- Ti2CoNiSi2 [Pmc21], neutral Co-on-Ni antisite, 24-atom cell: optB88-vdW (remark: doubtful: the average over energy may be far from the value at the Fermi level itself, and can even change the other way) density of states within about 0.4 eV of the Fermi energy 0.748 states/eV per atom
- ζ′-SnAu5: vdW-DF-cx density of states within about 0.4 eV of the Fermi energy 0.278 states/eV per atom
- NiPo [P63/mmc, no. 194], neutral Po vacancy defect (Vac_{Po}), 32 atoms/cell: LDA density of states within about 0.4 eV of the Fermi energy 0.740 states/eV per atom
- V3MnGa2C2 [P3m1]: r2SCAN density of states within about 0.4 eV of the Fermi energy 0.480 states/eV per atom, spin polarization near EF -9.62 %, maximum local spin moment 2.534 μB
- NbTa2CN2 [Cm, no. 8]: r2SCAN+SOC density of states within about 0.4 eV of the Fermi energy 0.405 states/eV per atom
- AlAgPdPt [P4mm, no. 99]: r2SCAN+SOC density of states within about 0.4 eV of the Fermi energy 0.257 states/eV per atom
- Pd4ScBa2Sb3 [C222, no. 21], Rb-for-Ba substitution (Rb_{Ba}), 1 out of 6: PBEsol density of states within about 0.4 eV of the Fermi energy 0.556 states/eV per atom
- Ga3ZnAu4La2 [P-4m2, no. 115], In-for-Ga substitution (In_{Ga}) (5-fold site), 1 out of 12: r2SCAN density of states within about 0.4 eV of the Fermi energy 0.531 states/eV per atom